Computed values

compound; measured; method; remark; result
P63/mmc MoSe2(0001) on P-4m2 InGaAs2(112) [zincblende (110)]; -; r²SCAN+rVV10 with HSE06 band edges; -; "valence-band offset (MoSe2 minus InGaAs2) -0.375 eV; conduction-band offset (MoSe2 minus InGaAs2) 0.467 eV"
orthorhombic K2S3(100)/cubic GeTe(110) interface, lattice match 2; -; r²SCAN+rVV10 with HSE06 band edges; -; "valence-band offset (K2S3 minus GeTe) -2.04 eV; conduction-band offset (K2S3 minus GeTe) 0.0465 eV"
half-Heusler NdPdBi(110)/α-AlAsO4(01-12) interface; -; r²SCAN+rVV10 with HSE06 band edges; 4f levels left out; "valence-band offset (NdPdBi minus AlAsO4) 5.03 eV; conduction-band offset (NdPdBi minus AlAsO4) -0.991 eV"
cubic Cu3NbS4(110)/zinc-blende ZnTe(110) interface; -; r²SCAN+rVV10 with HSE06 band edges; -; "valence-band offset (Cu3NbS4 minus ZnTe) -0.938 eV; conduction-band offset (Cu3NbS4 minus ZnTe) -0.393 eV"
cubic CdSe(100)/monoclinic Ga2O3(100) interface; -; r²SCAN+rVV10 with HSE06 band edges; -; "valence-band offset (CdSe minus Ga2O3) 2.40 eV; conduction-band offset (CdSe minus Ga2O3) -0.376 eV"
hexagonal ZnO(10-10)/hexagonal AlN(10-10) interface; the interface of AlN with ZnO: valence band offset 0.4 eV (in size, film, ZnO grown by plasma-enhanced MBE, XPS), conduction band offset 3.3 eV (AlN's edge is the higher, film, ZnO grown by plasma-enhanced MBE, XPS); r²SCAN+rVV10 with HSE06 band edges; -; "valence-band offset (ZnO minus AlN) -0.379 eV; conduction-band offset (ZnO minus AlN) -3.50 eV"
cubic PbS(100)/cubic MgS(100) interface; -; r²SCAN+rVV10 with HSE06 band edges; -; valence-band offset (PbS minus MgS) 1.48 eV
cubic ScF3(110)/cubic Rb2Se(110) interface; -; r²SCAN+rVV10 with HSE06 band edges; -; "valence-band offset (ScF3 minus Rb2Se) -5.85 eV; conduction-band offset (ScF3 minus Rb2Se) 0.309 eV"
cubic Ba2MgWO6(100)/orthorhombic Pb2OClF(010) interface; -; r²SCAN+rVV10 with HSE06 band edges; -; "valence-band offset (Ba2MgWO6 minus Pb2OClF) 0.227 eV; conduction-band offset (Ba2MgWO6 minus Pb2OClF) 1.18 eV"
cubic PbS(111)/trigonal La2O2Se(0001) interface; -; r²SCAN+rVV10 with HSE06 band edges; -; "valence-band offset (PbS minus La2O2Se) 0.958 eV; conduction-band offset (PbS minus La2O2Se) -1.86 eV"
zinc-blende ZnTe(110)/orthorhombic GeSe(001) interface; -; r²SCAN+rVV10 with HSE06 band edges; -; "valence-band offset (ZnTe minus GeSe) -0.441 eV; conduction-band offset (ZnTe minus GeSe) 0.261 eV"
γ-Sr2GeSe4(100)/half-Heusler DyNiSb(110) interface; -; r²SCAN+rVV10 with HSE06 band edges; 4f levels left out; "valence-band offset (Sr2GeSe4 minus DyNiSb) -1.87 eV; conduction-band offset (Sr2GeSe4 minus DyNiSb) 0.332 eV"
cubic PbSe(110)/monoclinic ZrSe3(001) interface; -; r²SCAN+rVV10 with HSE06 band edges; -; "valence-band offset (PbSe minus ZrSe3) 1.01 eV; conduction-band offset (PbSe minus ZrSe3) 0.370 eV"
TiO2(110) (P4_2/mnm)/tetragonal AlInAs2(100) [zincblende (110)] interface; -; r²SCAN+rVV10 with HSE06 band edges; -; "valence-band offset (TiO2 minus AlInAs2) -2.48 eV; conduction-band offset (TiO2 minus AlInAs2) -0.507 eV"
orthorhombic Ag2SeO4(011)/tetragonal GeO2(110) interface; -; r²SCAN+rVV10 with HSE06 band edges; -; "valence-band offset (Ag2SeO4 minus GeO2) 0.486 eV; conduction-band offset (Ag2SeO4 minus GeO2) -1.23 eV"
cubic AgBr(100)/cubic BaSnO3(100) interface; -; r²SCAN+rVV10 with HSE06 band edges; -; "valence-band offset (AgBr minus BaSnO3) 1.79 eV; conduction-band offset (AgBr minus BaSnO3) 1.15 eV"
cubic Ge(110)/ferroelectric orthorhombic HfO2(110) interface; the interface of Ge with HfO2: valence band offset 3 eV (Ge's edge is the higher, MOCVD film, internal photoemission), conduction band offset 2 eV (HfO2's edge is the higher, film, MOCVD oxide, internal photoemission); r²SCAN+rVV10 with HSE06 band edges; -; "valence-band offset (Ge minus HfO2) 4.24 eV; conduction-band offset (Ge minus HfO2) -1.13 eV"
rutile CoF2(100)/tetragonal CdZnTe2(100) [zincblende (110)] interface; -; r²SCAN+rVV10 with HSE06 band edges; -; "valence-band offset (CoF2 minus CdZnTe2) -1.91 eV; conduction-band offset (CoF2 minus CdZnTe2) 1.52 eV"
hexagonal Li3As(0001)/cubic Tl2PtCl6(111) interface; -; r²SCAN+rVV10 with HSE06 band edges; -; "valence-band offset (Li3As minus Tl2PtCl6) 1.63 eV; conduction-band offset (Li3As minus Tl2PtCl6) 0.153 eV"
rhombohedral Ca2PI(0001)/rhombohedral Al2O3(0001) interface; -; r²SCAN+rVV10 with HSE06 band edges; -; "valence-band offset (Ca2PI minus Al2O3) 1.40 eV; conduction-band offset (Ca2PI minus Al2O3) -4.47 eV"
P-4m2 Ga2AsP(100) [zincblende (110)] on Cmcm BaPdS2(010), fit 2; -; r²SCAN+rVV10 with HSE06 band edges; -; "valence-band offset (Ga2AsP minus BaPdS2) 0.943 eV; conduction-band offset (Ga2AsP minus BaPdS2) 1.50 eV"
orthorhombic RuSb2(101)/cubic Ag2O(100) interface; -; r²SCAN+rVV10 with HSE06 band edges; -; "valence-band offset (RuSb2 minus Ag2O) 0.784 eV; conduction-band offset (RuSb2 minus Ag2O) 0.275 eV"
1:2 ordered perovskite Ba3MgNb2O9(01-11)/cubic SrTiO3(100) interface; -; r²SCAN+rVV10 with HSE06 band edges; -; "valence-band offset (Ba3MgNb2O9 minus SrTiO3) -0.418 eV; conduction-band offset (Ba3MgNb2O9 minus SrTiO3) 0.505 eV"
cubic SrO(100)/tetragonal HfO2(001) interface; -; r²SCAN+rVV10 with HSE06 band edges; -; "valence-band offset (SrO minus HfO2) 2.46 eV; conduction-band offset (SrO minus HfO2) 0.928 eV"